Q: What does a mean-field microkinetic model on r²SCAN+rVV10//rev-vdW-DF2 (worse than guessing on published processes) give for thermal ALD Rh on Rh(111), pulse sequence Rh(CH2CHCH2)(CO)2 → O2 → H2 (doses: 10 Pa for 2 s then 100 Pa for 10 s then 100 Pa for 10 s, with 5 s purges) (remark: this model missed its lab check; depends on steps whose barriers are unknown; the model has no sink for the precursor's carbon, so any that stays limits growth; the slab's lower magnetic state isn't used; self-limited growth)?
A: The net areal density of Rh atoms added per cycle at 100 °C is 1.1 atoms/nm² and the net areal density of Rh atoms added per cycle at 200 °C is 4.2 atoms/nm².